First-principles data

AlH(iPr-amd) adsorbed on Al/Ni-terminated NiAl(110) (iPr-amd: N,N'-diisopropylacetamidinate) was studied in rev-vdW-DF2, where its minimum adsorbate–surface Al–Ni distance equals 2.38 Å, its minimum Al-Al bond length between adsorbate and surface equals 2.89 Å, its minimum adsorbate–surface H–Ni distance equals 1.55 Å, its d(Al–C) in the adsorbate equals 2.35 Å, its maximum C-C bond length within the adsorbate equals 1.53 Å and its largest Al-N bond length inside the adsorbate equals 1.93 Å.